{"formula": "CoRh₃", "sg": "Pm-3m", "xc": "PBEsol", "current-weighted MFP at room temperature [nm]": 5.2, "conductivity spin polarization (σ_maj − σ_min)/(σ_maj + σ_min) [%]": -9}
{"formula": "CaMn₂Ge₂", "sg": "I4/mmm", "xc": "PBEsol", "current-weighted MFP at room temperature [nm]": 3.5, "current spin polarisation magnitude abs(P) [%]": 0.0}